Simulation summary

| compound | functional | Ni–C distance in the transition state, breaking bond [Å] | magnitude of the imaginary frequency at the transition state in the rigid-slab approximation [cm⁻¹] | q_Bader(ads) at the TS [e] | ΔZPE‡ (forward) [eV] |
|---|---|---|---|---|---|
| the reaction Ni(EtCp)* → Ni* + (EtCp)* on Al-terminated NiAl(100) | rev-vdW-DF2 | 3.15 | 75 | -3.12 | -0.09 |